Simulation summary

Q: What does r2SCAN give for Sr2Pb2GdCu3O8 (P4/mmm)?
A: The me* (DOS) is 1.5 m0, the effective DOS Nc (T = 300 K) is 4.5e+19 per cm³, the ΔE to next CB (same spin) is 0.00 eV, the hole mass is 0.61 m0, the valence-band density-of-states effective mass is 2.7 m0 and the effective density of states at the valence band edge at 300 K is 1.1e+20 per cm³.

Task: estimate the r2SCAN+U result for Ac1 Ni1 O6 Os1 (P312, trigonal).
Answer: me* (DOS) 4.3 m0, effective DOS Nc (T = 300 K) 2.2e+20 per cm³, ΔE to next CB (same spin) 0.00 eV, hole mass 5.5 m0, valence-band density-of-states effective mass 7.0 m0 and effective density of states at the valence band edge at 300 K 4.6e+20 per cm³

Task: estimate the r2SCAN+rVV10 result for Cl1 K2 Na1 O1 (Amm2, orthorhombic).
Answer: me* (DOS) 0.43 m0, effective DOS Nc (T = 300 K) 7e+18 per cm³, E_CB2 − E_CB1 2.25 eV, hole mass 2.1 m0, valence-band density-of-states effective mass 12 m0 and effective density of states at the valence band edge at 300 K 1e+21 per cm³

Task: estimate the r2SCAN result for Mg1 N2 Zn2 (P-3m1, trigonal).
Answer: me* (DOS) 0.11 m0, effective DOS Nc (T = 300 K) 9.2e+17 per cm³, E_CB2 − E_CB1 3.02 eV, hole mass 1.1 m0, valence-band density-of-states effective mass 2.0 m0 and effective density of states at the valence band edge at 300 K 7.1e+19 per cm³

Task: estimate the r2SCAN+U result for Mg3VO4 (Pm-3m).
Answer: me* (DOS) 0.37 m0, effective DOS Nc (T = 300 K) 5.7e+18 per cm³, ΔE to next CB (same spin) 1.38 eV, hole mass 4.3 m0, valence-band density-of-states effective mass 18 m0 and effective density of states at the valence band edge at 300 K 2e+21 per cm³

Q: What does r2SCAN+rVV10 give for C10H12Cl2N2 (P21/c, monoclinic)?
A: The me* (DOS) is 9.0 m0, the effective DOS Nc (T = 300 K) is 6.8e+20 per cm³, the E_CB2 − E_CB1 is 0.00 eV, the hole mass is 3.9 m0, the valence-band density-of-states effective mass is 9.9 m0 and the effective density of states at the valence band edge at 300 K is 7.9e+20 per cm³.

Q: What does r2SCAN give for H6 Ir1 Li1 Rb2 (P-3m1, trigonal)?
A: The me* (DOS) is 2.7 m0, the effective DOS Nc (T = 300 K) is 1.1e+20 per cm³, the E_CB2 − E_CB1 is 0.36 eV, the hole mass is 28 m0, the valence-band density-of-states effective mass is 30 m0 and the effective density of states at the valence band edge at 300 K is 4e+21 per cm³.

Q: What does r2SCAN give for Ca4 Cd1 O5 (C2/m, monoclinic)?
A: The me* (DOS) is 0.45 m0, the effective DOS Nc (T = 300 K) is 7.7e+18 per cm³, the E_CB2 − E_CB1 is 1.97 eV, the hole mass is 3.2 m0, the valence-band density-of-states effective mass is 7.9 m0 and the effective density of states at the valence band edge at 300 K is 5.6e+20 per cm³.

Q: What does r2SCAN give for Ba1 O6 P2 Rb2 (C2/m, monoclinic)?
A: The me* (DOS) is 0.73 m0, the effective DOS Nc (T = 300 K) is 1.6e+19 per cm³, the E_CB2 − E_CB1 is 0.85 eV, the hole mass is 1.9 m0, the valence-band density-of-states effective mass is 2.9 m0 and the effective density of states at the valence band edge at 300 K is 1.2e+20 per cm³.

Task: estimate the r2SCAN result for Ba2 N4 Os1 (P21/m, monoclinic).
Answer: me* (DOS) 1.9 m0, effective DOS Nc (T = 300 K) 6.4e+19 per cm³, E_CB2 − E_CB1 0.56 eV, hole mass 12 m0, valence-band density-of-states effective mass 18 m0 and effective density of states at the valence band edge at 300 K 1.9e+21 per cm³

Q: What does r2SCAN+U give for Cr1 O5 Sr1 V1 (C2/c, monoclinic)?
A: The me* (DOS) is 2.1 m0, the effective DOS Nc (T = 300 K) is 7.8e+19 per cm³, the ΔE to next CB (same spin) is 0.42 eV, the hole mass is 3.9 m0, the valence-band density-of-states effective mass is 9.8 m0 and the effective density of states at the valence band edge at 300 K is 7.7e+20 per cm³.

Task: estimate the r2SCAN result for Cr1 Cs1 P2 S7 (C2, monoclinic).
Answer: me* (DOS) 8.1 m0, effective DOS Nc (T = 300 K) 5.7e+20 per cm³, ΔE to next CB (same spin) 0.02 eV, hole mass 6.0 m0, valence-band density-of-states effective mass 5.8 m0 and effective density of states at the valence band edge at 300 K 3.5e+20 per cm³

Task: estimate the r2SCAN result for Er2 F3 Li1 O8 S2 (Pbcn, orthorhombic).
Answer: me* (DOS) 1.5 m0, effective DOS Nc (T = 300 K) 4.7e+19 per cm³, E_CB2 − E_CB1 0.11 eV, hole mass 19 m0, valence-band density-of-states effective mass 24 m0 and effective density of states at the valence band edge at 300 K 2.9e+21 per cm³

Task: estimate the r2SCAN result for Cs1 Cu3 Dy2 S5 (Cmcm, orthorhombic).
Answer: me* (DOS) 1.2 m0, effective DOS Nc (T = 300 K) 3.2e+19 per cm³, E_CB2 − E_CB1 0.00 eV, hole mass 1.7 m0, valence-band density-of-states effective mass 2.7 m0 and effective density of states at the valence band edge at 300 K 1.1e+20 per cm³

Task: estimate the r2SCAN result for F6 Ge1 Zn2 (P-31m, trigonal).
Answer: me* (DOS) 0.65 m0, effective DOS Nc (T = 300 K) 1.3e+19 per cm³, E_CB2 − E_CB1 2.02 eV, hole mass 1.2 m0, valence-band density-of-states effective mass 1.9 m0 and effective density of states at the valence band edge at 300 K 6.4e+19 per cm³

Q: What does r2SCAN give for Ce3 Na4 Pm1 S8 (R-3m, rhombohedral)?
A: The me* (DOS) is 1.2 m0, the effective DOS Nc (T = 300 K) is 3.2e+19 per cm³, the ΔE to next CB (same spin) is 0.00 eV, the opposite-spin CB edge relative to the overall CB minimum is 0.13 eV, the valence-band density-of-states effective mass is 24 m0 and the effective density of states at the valence band edge at 300 K is 2.9e+21 per cm³.